{"compound": "Nb4Au", "space_group": "C2/m", "system": "(001) surface, 5.4 Å film", "method": "r2SCAN meta-GGA", "E_surf [J m⁻²]": 2.07}
{"compound": "A15 Cr3Rh", "space_group": "Pm-3n", "system": "substitutional Lu on the Rh site (Lu_Rh), 25% Lu-doped", "method": "r2SCAN meta-GGA", "N(E) within ~0.4 eV of EF [states/eV per atom]": 1.111}
{"compound": "La3Cu4Al4", "space_group": "I-43m", "method": "PET-OMat-S (machine-learned potential)", "average volume per atom [Å³ per atom]": 20.6}
{"compound": "YPt2Ga", "system": "film with its surfaces parallel to the (10-10) planes, roughly 11 angstroms thick, using the ordered phase's crystallographic axes, outermost platinum atoms replaced by gold", "method": "HSE06 hybrid DFT", "calculated bandgap energy [eV]": 0.00}
{"compound": "GdCuOSe", "space_group": "P4/nmm", "system": "substitutional I on the Se site (I_Se), 1 of 8 replaced", "method": "DFT (PBEsol)", "⟨dNN⟩ (dopant site, 4-fold coordination) [Å]": 3.154, "volumetric strain based on volume per atom [%]": 4.859}
{"compound": "NbMoN2", "space_group": "P6_3/mmc", "method": "DFT (PBEsol)", "formation energy per atom [eV/atom]": -0.98}
{"compound": "Ca5P3H", "space_group": "P6_3/mcm", "system": "neutral Ar interstitial defect (Ar_i), 36 atoms per supercell, pure elements as reference", "method": "r2SCAN meta-GGA", "E_form [eV]": 3.67}
{"compound": "Ta3V3SiGe2", "space_group": "P-62m", "method": "BLYP", "remark": "doubtful: it includes the strain energy of another functional's geometry", "formation energy per atom [eV/atom]": -0.21}
{"compound": "(110) MnRh2Al surface", "space_group": "Fm-3m", "system": "film 4.2 angstroms in thickness", "method": "HISS", "remark": "doubtful: it includes the strain energy of another functional's geometry", "E_surf [J m⁻²]": 2.08}
{"compound": "Fe5Sn7", "space_group": "I4mm", "method": "BLYP", "N(E) within ~0.4 eV of EF [states/eV per atom]": 0.802, "spin polarisation in the vicinity of the Fermi level [%]": -29.10, "maximum local spin moment [Bohr magnetons]": 2.068}
{"compound": "Zr3Pt2PdZn3", "space_group": "P31m", "system": "substitutional Hg on the Zn site (Hg_Zn), 1 of 9 replaced", "method": "r²SCAN+SOC", "N(E) within ~0.4 eV of EF [states/eV per atom]": 0.569}
{"compound": "(001) La2PtN2 surface", "space_group": "I4/mmm", "system": "film 12.6 angstroms in thickness", "method": "MACE-MPA-0 (machine-learned potential)", "E_surf [J m⁻²]": 0.92}
{"compound": "NaNb3O8", "space_group": "Ibam", "system": "substitutional W on the Nb site (W_Nb) (8-fold site), 1 of 6 replaced", "method": "DFT-LDA", "remark": "doubtful: the moment doesn't fit the electron count, so bands are partly filled on this k-mesh", "total magnetic moment per cell [Bohr magnetons]": 0.779, "maximum local spin moment [Bohr magnetons]": 0.384}
{"compound": "(11-20) LaZrNi2Ge2 surface", "space_group": "P-3m1", "system": "film 6.3 angstroms in thickness", "method": "DFT (PBEsol)", "N(E) within ~0.2 eV of EF [states/eV per atom]": 0.966}
{"compound": "RhPt3In", "space_group": "Cmcm", "method": "MACE-MPA-0 (machine-learned potential)", "GH [GPa]": 57.94, "Hill-averaged Young's modulus [GPa]": 158.1, "isotropic Poisson ratio (VRH)": 0.364, "longitudinal acoustic velocity (polycrystalline average) [km s⁻¹]": 4.045, "speed of sound (shear waves, polycrystal) [km s⁻¹]": 1.869, "θD from elastic constants [K]": 248.3}
{"compound": "(0001) PtNi2Ge4 surface", "space_group": "R-3m", "system": "film 16.9 angstroms in thickness", "method": "r²SCAN-L", "N(E) within ~0.2 eV of EF [states/eV per atom]": 0.360}
{"compound": "Y2Zn6Ge3", "space_group": "P-62m", "system": "(10-10) surface, 19.4 Å film", "method": "DFT (PBEsol)", "workfunction [eV]": 3.85}
{"compound": "Ca2TiPt3Si4", "space_group": "P-4m2", "system": "neutral Si vacancy (V_Si) (site 2 of 3), cell size N_atoms = 40", "method": "DFT-LDA", "N(E) within ~0.4 eV of EF [states/eV per atom]": 0.521}
{"compound": "MnGa2S2Se2", "space_group": "P1", "system": "neutral Se vacancy (V_Se) (site 1 of 2), 35 atoms per supercell, pure elements as reference", "method": "r²SCAN+rVV10", "remark": "doubtful: it includes the strain energy of another functional's geometry", "E_form [eV]": 3.04}
{"compound": "AgBSe2", "system": "film with its surfaces parallel to the (110) planes, thickness ≈ 8 Å, indices referred to the ordered cell", "method": "r2SCAN meta-GGA", "ionization potential (IP) [eV]": 5.54}
{"compound": "PtNiPb2O6", "space_group": "R3", "system": "substitutional vanadium on the Pb site (site 2 of 2), 1 of 6 replaced", "method": "HSE12", "remark": "not the ground state", "N(E) within ~0.4 eV of EF [states/eV per atom]": 0.008, "total magnetic moment per cell [Bohr magnetons]": 5, "maximum local spin moment [Bohr magnetons]": 1.779}
{"compound": "Mg2NiAl3", "space_group": "P6_3/mmc", "system": "substitutional Ca on the Mg site (Ca_Mg), 25% Ca-doped", "method": "WC", "N(E) within ~0.4 eV of EF [states/eV per atom]": 0.365}
{"compound": "tetragonal Pt3Al", "space_group": "P4/mbm", "system": "substitutional Sn on the Al site (Sn_Al), 1 of 8 replaced", "method": "rMS-RPBEl", "remark": "doubtful: it includes the strain energy of another functional's geometry", "ΔE_sub [eV]": 1.49}
{"compound": "CsHgBrI2", "space_group": "P2_1/m", "method": "r2SCAN meta-GGA", "average volume per atom [Å³ per atom]": 47.1}
{"compound": "FePd2Au", "space_group": "P4/mmm", "system": "Ru substituting for Fe, 1 in 8", "method": "DFT (PBEsol)", "lattice parameter a [Å]": 2.770, "unit cell dimension c [Å]": 7.597, "⟨dNN⟩ (dopant site, 12-fold coordination) [Å]": 2.662, "volumetric strain based on volume per atom [%]": 0.467}
{"compound": "MgCd3PdPtCu6", "space_group": "R3m", "method": "r2SCAN meta-GGA", "crystal density [g/cm3]": 9.606, "average nearest-neighbour interatomic distance [Å]": 2.614, "lattice parameter a [Å]": 4.901, "unit cell dimension c [Å]": 26.04, "average distance from Mg to its 16 nearest neighbors [Å]": 2.977, "average distance from Cd to its 16 nearest neighbors [Å]": 2.993}
{"compound": "Hf2MoIn", "space_group": "P4/mmm", "system": "(110) surface, 4.8 Å film", "method": "r2SCAN meta-GGA", "average nearest-neighbour interatomic distance [Å]": 2.780, "distance between the top and bottom atomic planes of the slab [Å]": 2.763, "separation of the closest pair of atoms [Å]": 2.679}
{"compound": "Ba2GaNbO6", "space_group": "P4/mmm", "method": "HSE06 hybrid DFT", "calculated widest band gap in the vicinity of the Fermi level [eV]": 1.938, "calculated energy separation between the highest filled and lowest empty states [eV]": 1.938}
{"compound": "(101) Sr5Au4Ge surface", "space_group": "P4/mmm", "system": "film 11.0 angstroms in thickness", "method": "r2SCAN meta-GGA", "workfunction [eV]": 3.18}
{"compound": "TaNb2Si2", "space_group": "P4/mbm", "method": "r2SCAN meta-GGA", "elastic constant C33 [GPa]": 317.9, "elastic constant C44 [GPa]": 141.7, "formation energy referenced to the P4/mbm phases of Nb3Si2 and Ta3Si2 [meV/atom]": -23.08, "isotropic Poisson ratio (VRH)": 0.254, "longitudinal acoustic velocity (polycrystalline average) [km s⁻¹]": 6.493, "speed of sound (shear waves, polycrystal) [km s⁻¹]": 3.727}
{"compound": "(110) LaAgZn2 surface", "space_group": "Fm-3m", "system": "film 7.2 angstroms in thickness", "method": "TM", "workfunction [eV]": 3.36}
{"compound": "Co2Pt2Cu3", "space_group": "C2/m", "method": "PBEsol+DMFT", "maximum dynamically screened moment of a d shell in the paramagnetic state [Bohr magnetons]": 1.536, "maximum instantaneous local moment of a d shell [Bohr magnetons]": 1.841, "quasiparticle mass enhancement 1/Z": 6.477}